{"formula": "amorphous HfO2 bearing 6.7 OH groups per square nanometer", "case": "Ti atom (bonded to 4 F, and to 2 O of the surface) of intact adsorbed TiF4, at a coverage of 0.84/nm²", "xc": "r2SCAN+rVV10", "remark": "one small patch, and a learned potential made the glass; partly dissociated, with a bond stretched by over 18%; a bond of the surface opens", "shortest bond length Ti-F [Å]": 1.77, "longest bond length Ti-F [Å]": 2.08, "shortest bond length Ti-O (to the surface) [Å]": 1.98, "longest bond length Ti-O (to the surface) [Å]": 2.03, "height above the adsorbate-free surface's top heavy atom [Å]": 0.0}